First-principles data

1. AuCuSb2, (10-10) film, about 11 Å thick, with Ag for the outermost Sb: GGA-PBE calculated bandgap energy 0.00 eV
2. Ge2SeS, sheet: HSE calculated bandgap energy 1.91 eV
3. phenacite-type Ge3N4: DFT-LDA calculated bandgap energy 2.12 eV
4. orthorhombic Zr2TiSnN4Cl4 [#42]: HSE calculated bandgap energy 2.36 eV